First-principles data

## Ti(C₆H₆)₂ on Si-terminated C54 TiSi₂(111) with a preadsorbed chlorine density of 8.8 × 10¹⁴ atoms/cm², in-plane cell area 1.82 nm²
rev-vdW-DF2 results
remark: the surface itself rearranges; an adsorbed state may be short-lived; the layer has a lower arrangement that the search missed; may include a further rebuilding of the surface
longest Ti-C bond length within the adsorbate: 2.45 Å
longest C-C bond length within the adsorbate: 1.43 Å